DFT results

Within SevenNet-l3i5+D3(BJ) (machine-learned potential), trigonal Al₃NP₂ [#156] (under biaxial strain of -1.5% in the (0001) plane) is found to have an average volume per atom of 16 Å³ per atom. trigonal Pb₆Se₅Te [#156] was studied in r2SCAN meta-GGA, where its average volume per atom equals 37 Å³ per atom. Within DFT (PBEsol), trigonal Sn₂CGe [#156] is found to have a formation energy of 0.7 eV per atom. Within DFT (PBE), MoGeSi [P21/m] (+3% uniaxial strain along [100]) is found to have a lattice parameter along the a axis of 6.427 Å, a b of 3.381 Å, a lattice constant c of 8.506 Å, a density of 7.069 g/cm^3, a mean nearest-neighbor separation of 2.568 Å and a shortest bond length from Ge to its first coordination sphere of 2.536 Å.